Calculated properties

With r2SCAN, we obtain for Ge-doped AlP (F-43m, 3.8×10²⁰ cm⁻³, 1.56% of Al sites substituted) (regularly spaced neutral dopants, constrained to the pristine r2SCAN cell, no SO coupling) (remark: not checked against measurements; its carriers are neither clearly free nor bound) a doping-induced valence band edge shift (aligned at the host cores) of -0.012 eV, a Bloch spectral weight of the VB edge of 99 %, an atom-projected weight of Ge at the valence band edge EV of 0.2 %, an EC(doped) − EC(undoped) with the host cores aligned of -0.021 eV, a spectral weight retained by the conduction band edge of 99 % and a Ge-projected weight of the conduction-band edge of 2.2 %. With PBEsol, we obtain for the band of the Al-Cl stretch of Cl bonded to Al and Mo (mixed with the motion of the slab's own bonds; the lower in wavenumber of 2 such; 2 modes per cell) at the reacting site after the step MoCl4* → MoCl3* + Cl* (earlier: MoCl5 dissociates at its bond to Cl) on clean Al(111) surface (lateral cell size 1.1 nm²) (remark: not checked against measurements; the product may have lower forms) an IR band intensity per simulation cell (electric field along the surface normal) of 3.1 km/mol. Calculations on the Ca–Zr complex (CaGa–ZrGa) in β-gallia (charge 0, on the Ga site with 6 O at 1.94 to 2.07 Å, atom: Zr with 6 O at 1.96 to 2.19 Å, part of the defect) with PBEsol ΔSCF on r2SCAN geometries (remark: such values missed their lab check, which had only other elements) yield a ΔEB(Zr 3d) relative to Zr_Ga (q = +1) of -0.60 eV. With r2SCAN ΔSCF on r2SCAN+rVV10 geometries, we obtain for an N atom (bonded to 2 C and Si) of intact adsorbed SiMe2(NMe2)2 on fluorinated monoclinic HfO2(001) surface with 7.6 bridging F atoms per nm² (coverage 0.95 × 10¹⁴ cm⁻²) (remark: its lab check passed, but had no case like this; one of several forms of this termination; the surface is metastable, as it has a lower form) an EB(N 1s) (adsorbate-free surface E_vac = 0, calibrated to one experimental line) of 404.12 eV.